First-principles data

Formula  Space group  Theory  Remark  E_f [eV atom⁻¹]
LiAgTe  F-43m  RPA@r2SCAN  doubtful: it includes the strain energy of another functional's geometry  -0.60